DFT results

Compound, Space group, System, Functional, Remark, Result
tetragonal MoIr2Co, No. 139, "(100)-oriented surface, 5.7 Å thick", HSE, -, average DOS within approximately ±0.2 eV of the Fermi level 0.578 states/eV per atom; spin polarization near the Fermi level 6.49 %; largest on-site spin moment 2.459 Bohr magnetons
Mg3Cd3S5Te, Cm, "neutral Mg-on-Cd antisite (site 3 of 3), 36-atom cell", r²SCAN, -, average outward displacement of the defect's nearest neighbors -0.075 Å; displacement d_max of the most displaced host atom 0.083 Å
monoclinic ordered Cs0.5Rb3.5AsI, No. 6, -, r²SCAN, -, enthalpy of formation -0.86 eV/atom
ordered PbS0.5Te0.375Se0.125, -, nanosheet, GGA-PBEsol, -, hole effective mass (harmonic mean over directions) 0.268 m_e; enthalpy of mixing from the two-dimensional end members Pb2SSe and Pb2STe of the same structure type 0.380 meV/atom
HP3-silicon(IV) sulfide, -, "Cu_Si center, on 1 of 8 sublattice sites", GGA-PBEsol, -, energy of substitution 3.87 eV
PbGe3Te12, I4/mmm, -, GGA-PBEsol, -, average volume per atom 29.7 Å^3/atom
rhombohedral V2WMo2, No. 166, "(10-11)-oriented surface, 3.6 Å thick", HSE, -, theoretical band gap 0.00 eV
tetragonal In2AlTe4, No. 121, "Bi_In center, on 1 of 8 sublattice sites", r²SCAN, doubtful: it relaxed to a cell whose proportions differ from the given one's by over 8%, energy of substitution 0.88 eV